First-principles data

- Fe2Ni8Ge (51-1) surface (space group C2/m): r²SCAN work function 4.9 eV
- Ti10Ge3As3 (space group P-62m): r²SCAN bulk modulus 138 GPa